Computed values

| Formula | Space group | Case | measured | Theory | Workfunction [eV] |
|---|---|---|---|---|---|
| TiNb₃C₃ | R3m | (112̄0) facet, 7.7 Å film | - | r2SCAN | 3.47 |
| La₃Bi₂Te | Immm | (100) facet, 9.2 Å film | - | HSE06 | 3.13 |
| Ca₃Mg₄Sc | P4/mmm | (110) facet, 5.3 Å film | - | r²SCAN+D3(BJ) | 3.08 |
| TiV₅ | - | slab cut parallel to the (110) plane, about 14 Å thick ({211} on the underlying cubic axes) | - | r2SCAN | 3.86 |
| CoPTe | Pmn2₁ | (100) facet, 7.2 Å film | - | PBEsol | 4.76 |
| Rh₂Pt | I4/mmm | (110) facet, 9.5 Å film | - | r²SCAN+SOC | 5.29 |
| La₂PdGa₁₀ | - | slab cut parallel to the (101) plane, about 13 Å thick (on the ordered crystal's own axes) | - | PBEsol | 4.15 |
| Se | - | slab cut parallel to the (001) plane, about 11 Å thick | - | HSE12s | 5.01 |
| OsAl₂ | I4/mmm | (001) facet, 16.6 Å film | - | rSCAN | 3.27 |
| YRu₄Sn₆ | I4̄2m | (001) facet, 9.8 Å film | - | HSE06 | 4.78 |
| Nb₆CN₂ | - | slab cut parallel to the (101̄0) plane, about 9 Å thick (on the ordered crystal's own axes), with W for the outermost Nb | - | optB88-vdW | 4.67 |
| BaCu₂Si | P6₃/mmc | (101̄0) facet, 10.7 Å film | - | PBEsol | 2.96 |
| rutile VO₂ | P4₂/mnm | (101) facet, 7.2 Å film | VO2 (P21/c): work function = 4.81 eV | r2SCAN | 5.13 |
| FePSe | P2₁/c | (001) facet, 5.3 Å film | - | TM | 4.95 |
| MgIn6Sn2 | P-3m1 | (11-20) surface, 7.8 Å film | - | optB88-vdW | 3.85 |
| Y₃C₂ | R3̄m | (112̄0) facet, 3.6 Å film | - | r²SCAN+SOC | 2.02 |
| AgCu₅Zn₄ | P4/mmm | (101) facet, 11.4 Å film | - | PBEsol | 4.30 |
| TiNb2Ru3 | P-3m1 | (11-20) surface, 6.6 Å film | - | HSE12 | 4.75 |
| Fe5Ni6Ge | - | (001) film, about 10 Å thick (on the ordered crystal's own axes), with Mn for the outermost Fe | - | PBEsol | 4.46 |
| HfZr₂Rh₂NiAl₃ | Amm2 | (010) facet, 12.1 Å film | - | PBEsol | 3.91 |
| HfSb2 | Pnnm | (010) surface, 11.2 Å film | - | HISS | 4.45 |
| Sc₄Ag₂ZnGa | R3̄m | (112̄0) facet, 7.1 Å film | - | LDA | 4.05 |
| TaSi2C3 | I-4m2 | (100) surface, 4.8 Å film | - | MS1 | 4.42 |
| Co5Se8 | F-43m | (001) surface, 14.5 Å film | - | r2SCAN | 5.14 |